Crystal  System  Theory  Remark  ¹¹⁵In quadrupole coupling C_Q (eQV_zz/h) [MHz]
amorphous InGaZnO4 (cooled at 3 K/ps)  In atom (bonded to 6 O; 2.68 Å from the defect) at interstitial H (charge -1; as a hydroxyl; nearest metals Zn at 2.4 Å, Ga at 2.5 Å, In at 2.6 Å, In at 2.7 Å and Zn at 3.0 Å)  HSE06 on r²SCAN geometries  such values missed their lab check, which had only other elements; a learned potential made the glass; it may ionize in a larger cell; metals trap two of the electrons, and in HSE06 such forms are almost never as stable as charge +1; includes a lasting rearrangement of the glass  132